Computed values

crystal  symmetry  case  functional  remark  result
AlSc  Pm-3m  Na atom occupying a Sc lattice site, rich limits set by the pure elements or spontaneous vacancies, ignoring other compounds  r2SCAN meta-GGA  not checked against measurements  solution energy of Na under Sc-rich conditions, relative to bulk Na 1.51 eV; solution energy of Na under Al-rich conditions, relative to bulk Na 0.52 eV
iridium(IV) oxide  P42/mnm  K atom occupying an Ir lattice site, rich limits set by the pure elements or spontaneous vacancies, ignoring other compounds  r2SCAN meta-GGA  not checked against measurements  solution energy of K under Ir-rich conditions, relative to bulk K 2.96 eV; solution energy of K under O-rich conditions, relative to bulk K 0.10 eV
an extra Bi atom in amorphous Ta50C25N25  -  relaxed from the largest voids, mean over sites  RPBE on r²SCAN geometries  not checked against measurements; a learned potential made the glass; an estimate, as the glass settled further at some sites  solution energy with bulk bismuth as the reference state 2.83 eV
CoSi  P213  Br trapped at a vacancy of Si, Br next to 7 Co and 6 Si, including the vacancy's formation, Br taken from Br2 gas, removed Si referred to the pure element  r²SCAN+rVV10 on rescaled r²SCAN geometries  not checked against measurements  energy of solution ΔE_sol (ZPE not included) 5.49 eV; zero-point-corrected dissolution energy (zero-point term from r²SCAN) 5.52 eV
hafnium(III) nitride  Fm-3m  one Cl atom captured by the Hf monovacancy, Cl next to 6 N and 4 Hf, including the vacancy's formation, Cl taken from Cl2 gas, removed Hf referred to the pure element  r2SCAN meta-GGA  not checked against measurements  energy of solution ΔE_sol (ZPE not included) 4.75 eV; ZPE-corrected solution energy 4.79 eV
extra Sc atom in amorphous sp²-bonded BN  -  charge +3, Fermi level at mid-gap, mean over cells' lowest sites  HSE06 on r²SCAN geometries  not checked against measurements; the glass is a bond-switching model; the glass settled further in some cells; this method may prefer other sites  E_sol (ref. free Sc atom) -4.35 eV
a-GeSe2  -  one H2 molecule, at one cell's lowest site, centred 3.4 Å from the nearest atom of the undisturbed glass, closest contact H to Se 3.24 Å  rev-vdW-DF2 on r²SCAN+rVV10 geometries  not checked against measurements; a learned potential made the glass  ΔE_sol (free gas → dissolved state, negative if exothermic) -0.13 eV
a-Ta3N5  -  one triplet O2 molecule, at one cell's lowest site, centred 1.89 Å from the nearest atom of the undisturbed glass, closest contact O to N 2.27 Å  rev-vdW-DF2 on r²SCAN+rVV10 geometries  not checked against measurements; a learned potential made the glass; bonds of the glass change; the search can miss sites where the gas takes an electron or reacts; for the intact gas, which may also react with the glass; the gas is partly an ion, which semilocal DFT favours; some of the gas's spin passes to the glass  ΔE_sol (free gas → dissolved state, negative if exothermic) 0.52 eV
tungsten hemicarbide  P-31m  In atom occupying a W lattice site, rich limits set by the pure elements or spontaneous vacancies, ignoring other compounds  RPBE on r²SCAN geometries  not checked against measurements  solution energy of In under W-rich conditions, relative to bulk In 2.86 eV; solution energy of In under C-rich conditions, relative to bulk In 2.81 eV
added Au atom in a-Si2N2O  -  charge +1, Fermi level at mid-gap, mean over cells' lowest sites  r²SCAN+rVV10 on r²SCAN geometries  not checked against measurements; a learned potential made the glass  solution energy with bulk gold as the reference state 2.57 eV; E_sol (ref. free Au atom) -1.25 eV
Al3Ni2  P-3m1  interstitial N atom, most stable site, N taken from NH3 with release of H2  RPBE on rescaled r²SCAN geometries  not checked against measurements; the lowest interstitial has a host atom off its site, which may take a high barrier to reach; in the undisturbed crystal it would dissolve less, bind to vacancies more strongly and perhaps move faster  energy of solution ΔE_sol (ZPE not included) 1.85 eV; zero-point-corrected dissolution energy (zero-point term from r²SCAN) 1.44 eV
trimolybdenum silicide  Pm-3n  K atom occupying a Si lattice site, rich limits set by the pure elements or spontaneous vacancies, ignoring other compounds  optB86b-vdW on r²SCAN geometries  not checked against measurements  solution energy of K under Mo-rich conditions, relative to bulk K 7.25 eV; solution energy of K under Si-rich conditions, relative to bulk K 8.48 eV
RhSi  Pnma  interstitial Cl, most stable site, Cl taken from HCl with release of H2  r²SCAN+rVV10 on rescaled r²SCAN geometries  not checked against measurements  energy of solution ΔE_sol (ZPE not included) 5.85 eV; zero-point-corrected dissolution energy (zero-point term from r²SCAN) 5.85 eV
titanium carbosilicide  P63/mmc  interstitial Ge atom  optB86b-vdW on r²SCAN geometries  not checked against measurements; it pushes an atom of Si off its site  E_sol(Ge) vs. bulk Ge 1.10 eV
an extra Ni atom in amorphous SiO2 of low density  -  charge 0, mean over cells' lowest sites  DD-PBE0 on r²SCAN geometries  not checked against measurements; the glass is a bond-switching model  E_sol (ref. free Ni atom) 0.57 eV
AlMo3  Pm-3n  Ni atom occupying a Mo lattice site  PBEsol on r²SCAN geometries  not checked against measurements  defect formation energy of dissolved Ni, chemical potentials fixed by bulk Ni and bulk Mo 1.15 eV